First-principles data

Task: estimate the DFT-r2SCAN result for an O atom (neighbours Ga at 1.88 Å (which has 4 O), Zn at 1.99 Å (4 O), Zn at 2.00 Å (4 O), In at 2.48 Å (5 O); 2.78 Å from the defect) at an O vacancy (charge +1; the missing O was bonded to 2 In and 2 Zn; nearest metals Zn at 1.8 Å, In at 2.0 Å, Zn at 2.1 Å, In at 2.4 Å and Ga at 3.4 Å) in amorphous InGaZnO4 (cooled at 270 K/ps) (remark: a learned potential made the glass; it may ionize in a larger cell; this form is never the stable one in HSE06).
Answer: s-like net spin within the atom's PAW radius 0.009 electrons and p contribution to the atom's net spin in its projector augmented-wave (PAW) sphere 0.030 electrons

Task: estimate the LAK on r²SCAN geometries result for a Ga atom (neighbours O at 1.92, 1.93, 1.94, 1.96 and 2.01 Å; nearest metal Ga at 2.92 Å; 5.17 Å from the defect) at an O vacancy (charge +1; the missing O was bonded to 3 Ga; nearest metals Ga at 1.9 Å, Ga at 2.4 Å, Ga at 3.0 Å, Ga at 3.2 Å and Ga at 3.7 Å) in amorphous Ga2O3 (remark: a learned potential made the glass; this form is never the stable one in HSE06).
Answer: s-like net spin within the atom's PAW radius 0.004 electrons, p contribution to the atom's net spin in its projector augmented-wave (PAW) sphere 0.003 electrons and d component of the site-projected spin magnetisation (PAW sphere) 0.001 electrons

Task: estimate the DFT-r2SCAN result for an In atom (neighbours O at 2.11, 2.11, 2.14, 2.17 and 2.19 Å; nearest metal Zn at 2.88 Å; 4.65 Å from the defect) at an O vacancy (charge +1; the missing O was bonded to 2 In and 1 Ga; nearest metals In at 2.3 Å, In at 2.4 Å, Ga at 2.9 Å, In at 3.0 Å and Zn at 3.4 Å) in amorphous indium gallium zinc oxide with an atomic ratio of In:Ga:Zn = 2:3:1 (remark: a learned potential made the glass; it may ionize in a larger cell; this form is never the stable one in HSE06).
Answer: s-like net spin within the atom's PAW radius 0.008 electrons, p contribution to the atom's net spin in its projector augmented-wave (PAW) sphere 0.000 electrons and d component of the site-projected spin magnetisation (PAW sphere) 0.000 electrons

Q: What does LAK on r²SCAN geometries give for a Zn atom (neighbours O at 1.90, 1.93, 1.99 and 2.14 Å; H at 1.70 Å; nearest metal Zn at 3.02 Å; 1.7 Å from the defect) at interstitial H (charge 0; as H on metal; nearest metals Zn at 1.7 Å, In at 2.0 Å, Zn at 2.3 Å, In at 2.8 Å and In at 2.9 Å) in amorphous In-Zn oxide (In:Zn = 1:2) (remark: a learned potential made the glass; the structure isn't a minimum in HSE06; this form is never the stable one in HSE06)?
A: The s-like net spin within the atom's PAW radius is -0.012 electrons, the p contribution to the atom's net spin in its projector augmented-wave (PAW) sphere is -0.011 electrons and the d component of the site-projected spin magnetisation (PAW sphere) is 0.094 electrons.

Task: estimate the DFT-r2SCAN result for an O atom (neighbours Ga at 1.85 Å (which has 4 O), Ga at 1.85 Å (3 O), Zn at 1.98 Å (4 O); 2.8 Å from the defect) at an O vacancy holding one H (charge 0; as H on metal; the missing O was bonded to 2 Ga and 1 Zn; nearest metals Ga at 1.7 Å, Zn at 2.0 Å, Ga at 2.8 Å, Ga at 3.3 Å and Ga at 3.3 Å) in amorphous indium gallium zinc oxide with an atomic ratio of In:Ga:Zn = 1:3:2 (remark: a learned potential made the glass; it may ionize in a larger cell; this form is never the stable one in HSE06).
Answer: s-like net spin within the atom's PAW radius 0.009 electrons and p contribution to the atom's net spin in its projector augmented-wave (PAW) sphere 0.060 electrons

Task: estimate the DFT-r2SCAN result for an O atom (neighbours Ga at 1.79 Å (which has 3 O), In at 2.12 Å (5 O), In at 2.22 Å (7 O); 2.72 Å from the defect) at an O vacancy (charge +1; the missing O was bonded to 2 Ga; nearest metals Ga at 1.7 Å, Ga at 1.9 Å, Ga at 2.6 Å, In at 3.3 Å and In at 3.6 Å) in amorphous In-Ga oxide (In:Ga = 1:2) (remark: a learned potential made the glass; this form is never the stable one in HSE06).
Answer: s-like net spin within the atom's PAW radius 0.005 electrons and p contribution to the atom's net spin in its projector augmented-wave (PAW) sphere 0.075 electrons